First-principles data

## ScOBr (Pmmn)
r2SCAN+rVV10 with independent particles and HSE06's gap results
ion-clamped dielectric constant within the independent-particle approximation (IPA): 3.76
Abbe number (νd): 30.3
difference in optical absorption threshold between polarizations: 0.28 eV
theoretical maximum solar cell efficiency for a film 500 nm thick: 0.0 %
linear absorption coefficient at a wavelength of 589 nm: 0.00 per μm

## AgSiF5 (I-4)
an independent-particle absorption spectrum (r2SCAN+rVV10, shifted to HSE06's gap) results
ion-clamped dielectric constant within the independent-particle approximation (IPA): 2.16
Abbe number (νd): 85.9
difference in optical absorption threshold between polarizations: 0.68 eV
theoretical offset of the absorption edge above Eg: 0.97 eV

## Li2MgZnN2 (R3m)
r2SCAN+rVV10 with independent particles and HSE06's gap results
ion-clamped dielectric constant within the independent-particle approximation (IPA): 4.86
difference in optical absorption threshold between polarizations: 0.05 eV
theoretical maximum solar cell efficiency for a film 500 nm thick: 8.8 %
linear absorption coefficient at a wavelength of 589 nm: 0.00 per μm

## BaCaSi (P4/nmm)
r2SCAN with independent particles and r2SCAN's gap results
ion-clamped dielectric constant within the independent-particle approximation (IPA): 16.39
difference in optical absorption threshold between polarizations: 0.93 eV

## ThHf3O8 (P-42m)
an independent-particle absorption spectrum (r2SCAN, shifted to HSE06's gap) results
ion-clamped dielectric constant within the independent-particle approximation (IPA): 4.34
IPA birefringence Δn(0) in the static limit: 0.050
index of refraction n(λ → ∞) at the independent-particle level: 2.08
optical birefringence at λ = 589 nm (provided ħω is below the direct bandgap): 0.053
sub-direct-gap refractive index n(589 nm): 2.12
difference in optical absorption threshold between polarizations: 0.04 eV

## Si3H (P-3m1)
an independent-particle absorption spectrum (r2SCAN+D3, shifted to HSE06's gap) results
ion-clamped dielectric constant within the independent-particle approximation (IPA): 8.35
linear absorption coefficient at a wavelength of 1310 nm: 0.00 per μm
difference in optical absorption threshold between polarizations: 0.05 eV
theoretical offset of the absorption edge above Eg: 1.73 eV

## KAuTe2 (P4/mbm), gap: HSE06, wavelength: 589, thickness: 500
r2SCAN+rVV10 with independent particles and HSE06's gap results
ion-clamped dielectric constant within the independent-particle approximation (IPA): 9.89

## ordered Cs0.5Rb0.5Br3 (I422)
r2SCAN with independent particles and HSE06's gap results
ion-clamped dielectric constant within the independent-particle approximation (IPA): 4.42
difference in optical absorption threshold between polarizations: 1.99 eV
theoretical maximum solar cell efficiency for a film 500 nm thick: 3.4 %
linear absorption coefficient at a wavelength of 589 nm: 0.00 per μm

## RbCdAs (P63/mmc)
r2SCAN+rVV10 with independent particles and r2SCAN+rVV10's gap results
ion-clamped dielectric constant within the independent-particle approximation (IPA): 13.16
difference in optical absorption threshold between polarizations: 1.58 eV

## Ba2SiH6 (P3m1)
r2SCAN with independent particles and r2SCAN's gap results
ion-clamped dielectric constant within the independent-particle approximation (IPA): 4.49
difference in optical absorption threshold between polarizations: 0.42 eV

## Li7SbS6 (R3)
an independent-particle absorption spectrum (r2SCAN, shifted to HSE06's gap) results
ion-clamped dielectric constant within the independent-particle approximation (IPA): 4.59
IPA birefringence Δn(0) in the static limit: 0.073
index of refraction n(λ → ∞) at the independent-particle level: 2.14
difference in optical absorption threshold between polarizations: 0.16 eV
theoretical offset of the absorption edge above Eg: 0.63 eV

## monoclinic As2Te3
r2SCAN with independent particles and optB86b-vdW's gap results
ion-clamped dielectric constant within the independent-particle approximation (IPA): 48.06
difference in optical absorption threshold between polarizations: 0.16 eV

## InAlO3 (P63/mmc)
r2SCAN+rVV10 with independent particles and G0W0's gap results
ion-clamped dielectric constant within the independent-particle approximation (IPA): 3.26

## Rb2Hg3Sn2F12 (R-3)
r2SCAN+rVV10 with independent particles and HSE06's gap results
ion-clamped dielectric constant within the independent-particle approximation (IPA): 3.24
difference in optical absorption threshold between polarizations: 0.30 eV
theoretical maximum solar cell efficiency for a film 500 nm thick: 2.9 %
linear absorption coefficient at a wavelength of 589 nm: 0.00 per μm

## NbOBr2F (Imm2), gap: HSE06, wavelength: 589, thickness: 500
r2SCAN with independent particles and HSE06's gap results
ion-clamped dielectric constant within the independent-particle approximation (IPA): 4.56

## cubic K2TeCl6, gap: HSE06, wavelength: 589, thickness: 500
r2SCAN+rVV10 with independent particles and HSE06's gap results
ion-clamped dielectric constant within the independent-particle approximation (IPA): 4.01

## Al4Si4C7 (R-3m)
r2SCAN+rVV10 with independent particles and HSE06's gap results
ion-clamped dielectric constant within the independent-particle approximation (IPA): 6.61
difference in optical absorption threshold between polarizations: 0.46 eV
theoretical maximum solar cell efficiency for a film 500 nm thick: 2.4 %
linear absorption coefficient at a wavelength of 589 nm: 0.00 per μm

## LiCuHfSe3 (Cmc21), gap: HSE06, wavelength: 589, thickness: 500
PBE with independent particles and HSE06's gap results
ion-clamped dielectric constant within the independent-particle approximation (IPA): 9.00

## ZrSe2 (Fd-3m)
r2SCAN with independent particles and r2SCAN's gap results
ion-clamped dielectric constant within the independent-particle approximation (IPA): 11.94
difference in optical absorption threshold between polarizations: 0.00 eV

## Rb4Hg3Sn3F18 (C2/m)
r2SCAN+rVV10 with independent particles and HSE06's gap results
ion-clamped dielectric constant within the independent-particle approximation (IPA): 2.90
difference in optical absorption threshold between polarizations: 1.41 eV
linear absorption coefficient at a wavelength of 589 nm: 0.00 per μm

## ZnAl3ZrN5 (R3m)
an independent-particle absorption spectrum (r2SCAN+rVV10, shifted to HSE06's gap) results
ion-clamped dielectric constant within the independent-particle approximation (IPA): 5.41
IPA birefringence Δn(0) in the static limit: 0.043
index of refraction n(λ → ∞) at the independent-particle level: 2.33
difference in optical absorption threshold between polarizations: 0.04 eV
theoretical offset of the absorption edge above Eg: 1.08 eV

## K2S2 (P-62m)
r2SCAN+rVV10 with independent particles and HSE06's gap results
ion-clamped dielectric constant within the independent-particle approximation (IPA): 3.21
Abbe number (νd): 22.7
difference in optical absorption threshold between polarizations: 0.06 eV
theoretical maximum solar cell efficiency for a film 500 nm thick: 1.7 %
linear absorption coefficient at a wavelength of 589 nm: 0.00 per μm

## spinel CdIn2O4 (Fd-3m)
an independent-particle absorption spectrum (r2SCAN, shifted to HSE06's gap) results
ion-clamped dielectric constant within the independent-particle approximation (IPA): 3.98
IPA birefringence Δn(0) in the static limit: 0.000
index of refraction n(λ → ∞) at the independent-particle level: 1.99
difference in optical absorption threshold between polarizations: 0.00 eV
theoretical offset of the absorption edge above Eg: 0.41 eV

## Sr2AgPBr2 (R-3m)
r2SCAN+rVV10 with independent particles and HSE06's gap results
ion-clamped dielectric constant within the independent-particle approximation (IPA): 5.74
difference in optical absorption threshold between polarizations: 1.45 eV
theoretical maximum solar cell efficiency for a film 500 nm thick: 31.0 %
linear absorption coefficient at a wavelength of 589 nm: 6.44 per μm